Formula & Space group & System & Theory & Remark & Result \\
\hline
3C-SiC (space group F-43m) with 1.56% of the C atoms replaced by Pb (7.6×10²⁰ cm⁻³) & - & neutral dopants in a periodic supercell, undoped r2SCAN lattice parameters, without SOC & LAK on r²SCAN geometries & not checked against measurements & computed first moment of the lowest in-gap impurity band above the VBM 0.94 eV; computed bottom of the lowest impurity band in the gap, above the valence band edge 0.77 eV; computed lowest gap impurity band, upper edge above the VBM 1.43 eV; filling of the lowest impurity band in the gap 100 %; share on Pb of the lowest impurity band in the gap 33 %; share on Pb's neighbours of the lowest impurity band in the gap 23 % \\
gaseous InH(NH3) & - & name: amminehydridoindium & binary-encounter-Bethe (BEB) theory on G0W0 levels//ωB97X-D3(BJ) & not checked against measurements & Maxwellian EII rate coefficient at kT_e = 2 eV 1.3e-15 m³/s; Maxwellian EII rate coefficient at kT_e = 3 eV 5.9e-15 m³/s; Maxwellian EII rate coefficient at kT_e = 5 eV 2.4e-14 m³/s; Maxwellian EII rate coefficient at kT_e = 10 eV 8.5e-14 m³/s \\
Mo at the coincidence interface of Cu(111) with Ta-terminated WC-type TaN(0001) & - & one solute atom per 0.66 nm², matched at 4:3 surface cells, rotated by 30°, TaN strained by -0.6% and -0.6% & r2SCAN meta-GGA & not checked against measurements; an idealized interface, with no sites tried inside the TaN & minimum segregation energy over all sites, relative to a substitutional site in bulk Cu (negative if bound) -1.13 eV \\
gaseous AlCl2(OtBu) & - & name: (tert-butoxo)dichloroaluminium & binary-encounter-Bethe (BEB) theory on G0W0 levels//ωB97X-D3(BJ) & this method missed its lab check & σ$_{max}$ (total electron-impact ionization) 22.1 Å² \\
AlH(CH$_{2}$)(CH$_{3}$) + HBr abstraction channel of the gas-phase Br + AlH(CH$_{3}$)$_{2}$ reaction & - & - & PW6B95-D3(BJ)//ωB97X-D3(BJ) & the same calculation in ωB97M-V missed its lab check on activation energies; the saddle lies below the separated products & Δ‡H at 298 K (doublet PES, referenced to separated reactants) 25.6 kJ/mol \\
AlMe2(OiPr) adsorbed on Ge(100)-(2×1), with one Cl on each dimer atom & - & coverage 0.78 per nm², reacted: AlC5H13OCl (with Cl from the surface, on Ge) & ωB97M-V//r²SCAN+rVV10 & not checked against measurements; counts from the monomer, though the vapour can be largely dimers; other products may be lower & adsorption energy with surface reaction, referenced to the gas-phase molecule (exothermic negative) -1.25 eV \\
w-aluminum nitride & - & Ti-Zn pair (Ti$_\text{Al}$–Zn$_\text{Al}$), charge +1, spin 1/2, about Cs symmetry, nucleus: Ti with 4 N at 1.89 to 1.93 Å, part of the defect, 4.95 Å from the atom with the most spin & PBEsol on HSE06 geometries & - & ∫(ρ↑ − ρ↓) dV over the atom's Voronoi cell 0.003 electrons \\
otherwise H-covered 4H-SiC(0001) with bilayer steps & - & reaction Al(CH3)3(g) → Al(CH3)2* + CH3* (dissociative adsorption; Al(CH3)2 goes to the C atom and CH3 to the Si atom) at an atom of a step's edge and a top atom bonded to it (bare C and bare Si), 2.62 nm² cell & ωB97M-V//r²SCAN+rVV10 & not checked against measurements & adsorption energy before reaction (negative if bound) -0.54 eV \\
diamond cubic Si & Fd-3m & Ga on Si's site next to Ga on Si's site, net spin 0 μB at charge 0 and 1 μB at charge -1 & DD-r²SCAN & - & mass-weighted displacement ΔQ between charge states 0 and -1 2.63 amu^½ Å; maximum atomic displacement between charge states 0 and -1 0.21 Å \\
α-alumina & R$\bar{3}$c & Cl-Ga pair (Cl$_\text{O}$–Ga$_\text{Al}$), charge +2, spin 1/2, about C1 symmetry, nucleus: Al with 6 O at 1.81 to 2.02 Å, 1.86 Å from the atom with the most spin & PBEsol on HSE06 geometries & the isotropic part lacks core polarization & isotropic hyperfine parameter a for ²⁷Al -17.8 MHz; axial part b of the aluminum-27 hyperfine interaction (A∥ = A$_{iso}$ + 2b) 0.44 MHz \\
(101) surface of α-cristobalite SiO$_{2}$ bearing 2.4 trimethylsiloxy and 2.4 OH groups per square nanometer & - & S atom (in COS; bonded to C) of reacted COS (turned into C2H3OS (with CH3 from the slab, on Si)), adsorbed at an areal density of 0.61/nm² & r²SCAN on r²SCAN+rVV10 geometries & one of several forms of this termination; other products may be lower & initial-state Bader charge of S (no core hole) 0.14 e; q$_{Bader}$(S) with the core hole (hole charge included) 0.04 e; gain in QTAIM electron population of the adsorbate due to the core hole (exaggerates the charge transfer) 0.35 \\
gas-phase reaction of RuH$_{2}$(PF$_{3}$)$_{3}$ with CH$_{3}$CH$_{2}$I giving the oxidative-addition product RuH$_{2}$(C$_{2}$H$_{5}$)I(PF$_{3}$)$_{3}$ & - & - & ωB97X-D3(BJ) & a species has a lower, rearranged form & Hirshfeld partial charge on Ru in the reaction product 0.09 e \\
bare Mo(110) & - & band of the bend of SiH bonded to three Mo (the lower in wavenumber of 2 such; 2 modes per cell) at the reacting site after the step Si2H6 → SiH3* + SiH3*, 1.1 nm² cell & rev-vdW-DF2 & such values missed their lab check in r2SCAN+rVV10; the product may have lower forms & mean harmonic wavenumber weighted by IR intensity 515 cm^-1 \\
Re-substituted β-Ga$_{2}$O$_{3}$ (C2/m, Re on Ga sites, Re/(Re+Ga) = 4.17 at.%, 1.6×10²¹ cm⁻³) & - & charge-neutral periodic doping, site bonded to 6 oxygen atoms, cell fixed to the undoped r2SCAN lattice, dopant site symmetry m, no spin-orbit interaction & HSE06 on r²SCAN geometries & not checked against measurements & centroid of the minority-spin Re d resonance in the conduction band, measured from the valence band maximum 6.47 eV; lowest energy of the minority-spin Re d-like level lying in the conduction band, measured from the valence-band maximum 6.17 eV; top of the minority-spin Re d-derived conduction-band states, measured from the valence band maximum 6.75 eV; occupied fraction of the Re d-derived minority-spin level inside the conduction band 0.0 %; share on Re of the minority-spin Re d level in the conduction band 66 % \\
bilayer of α-In2Se3-type In2Te3 (fourfold side down) in AbBcA BcCaB stacking & - & stacking notation starts at the bottom, capitals mark anions & DFT-LDA & not checked against measurements; rough, as the gap is nearly or fully closed; a layer's own planes slip at some shifts, so it may keep its form only by symmetry & VB edge position relative to E$_{vac}$ on the upper side -5.619 eV; conduction band edge E$_{c}$ relative to the vacuum level on the upper side -5.558 eV \\
zirconium disilicide & Cmcm & freestanding [001]-oriented nanowire, 1.56 nm in diameter,, 42-atom Zr$_{14}$Si$_{28}$ repeat unit & RPBE on rescaled r²SCAN geometries & this method missed its lab check on elements' work functions; partly reconstructed from the ideal cut & WF 3.69 eV \\
beta-silicon nitride & - & Ge-Hf pair (Ge$_\text{Si}$–Hf$_\text{Si}$), charge -1, spin 1/2, about C1 symmetry, nucleus: Si with 4 N at 1.72 to 1.74 Å, 4.61 Å from the atom with the most spin & PBEsol on HSE06 geometries & this charge is never the stable one; the isotropic part lacks core polarization & isotropic ²⁹Si hyperfine parameter A$_{iso}$ -74.2 MHz; anisotropic ²⁹Si hyperfine constant b (A∥ = a + 2b) -3.69 MHz \\
intergranular boron diffusion along the Σ3(111)[1$\bar{1}$0] symmetrical tilt boundary in fcc copper & - & - & GGA-PBEsol & the same calculation in r2SCAN missed its lab check & ΔE$_{seg}$ (reference: most stable solute site in bulk Cu, negative = segregation favored) 0.00 eV \\
cubic yttrium oxide & - & vacant Y site, at the Y site with 6 O neighbors (average distance 2.28 Å), spin moment 0 μB in the -1 charge state and 1 μB in the -2 charge state, with the -1 charge state in a metastable structure & r²SCAN + one-dimensional multiphonon theory with HSE06 coupling & one charge is never the lowest (negative U); a lower electronic state was found; the host also self-traps holes; other routes probably dominate; near or past the s-wave limit, so it only shows fast capture; such values missed their lab check badly, and real capture can be far faster & direct NMP hole capture cross section, 300 K, charge state -2 1.3e-13 cm² \\
transition state of the gas-phase ligand exchange Cu(acac)2 + Al(CH3)3 → Cu(acac)(CH3) + Al(acac)(CH3)2 & - & doublet path; acac: acetylacetonate & ωB97X-D3(BJ) & - & r(Al–O) for the bond being formed 1.86 Å; Mayer's bond order for the nascent aluminum-oxygen bond 0.55 \\
α-gallium nitride & - & Sn-H pair (Sn$_\text{Ga}$–H$_\text{i}$), spin-1/2 center with charge +1, near-Cs symmetry & HSE06 hybrid DFT & this charge is never the stable one & spin population summed over all Ga atoms 0.06 electrons; spin population summed over all H atoms 0.05 electrons; spin population summed over all N atoms 0.50 electrons; spin population summed over all Sn atoms 0.39 electrons \\
ferroelectric orthorhombic hafnium oxide & - & F-Sc pair (F$_\text{O}$–Sc$_\text{Hf}$), charge -1, spin 1/2, on the O site with 3 Hf at a mean 2.10 Å, about C1 symmetry, nucleus: O with 4 Hf at 2.11 to 2.25 Å, 2.25 Å from the atom with the most spin & HSE06 hybrid DFT & this charge is never the stable one; the electron may be partly the host's own & isotropic ¹⁷O hyperfine constant A$_{iso}$ -14.5 MHz; A$_{dip}$(¹⁷O) (A∥ = A$_{iso}$ + 2A_dip) -6.85 MHz; ¹⁷O quadrupole coupling constant 1.13 MHz; quadrupole asymmetry parameter 0.84; ∫(ρ↑ − ρ↓) dV over the atom's Voronoi cell 0.093 electrons; N$_{s}$↑ − N$_{s}$↓ in the atom's PAW sphere 0.002 electrons \\
clean Ir(111) single-crystal surface & - & ordered monolayer of the sulfonic acid C8H18O3S (R-SO3H → RSO3* + ½ H2, R = octyl) & optB88-vdW on rev-vdW-DF2 geometries & not checked against measurements; a thicker slab probably binds a little more strongly; a small difference, which magnifies errors & differential reaction energy per molecule from 3.93 to 4.49 molecules/nm² (negative = favorable) -1.7 eV; differential reaction energy per molecule from 4.49 to 5.24 molecules/nm² (negative = favorable) -0.8 eV \\
cubic gallium arsenide & - & Ga antisite on the As site, spin state with total moment 3 μB for defect charge +1 and 2 μB for defect charge 0 & HSE06 hybrid DFT & the spin is unsure; such values missed their lab check & ΔE$_{rel}$ at q = +1, initial geometry q = 0 0.23 eV; Huang–Rhys factor S for relaxation in charge state +1 from the geometry of charge state 0 14; effective mode energy in charge state +1, one-dimensional +1/0 configuration coordinate 16 meV; ΔE$_{rel}$ at q = 0, initial geometry q = +1 0.28 eV; Huang–Rhys factor S for relaxation in charge state 0 from the geometry of charge state +1 14; effective mode energy in charge state 0, one-dimensional +1/0 configuration coordinate 19 meV \\